Q: What does DFT-r2SCAN give for the Mg3W2Mo3N10 (0001) surface in #194?
A: The WF is 3.33 eV.

Q: What does DFT-r2SCAN give for the Mg5Hf9N14 (171) surface in #12?
A: The WF is 2.11 eV.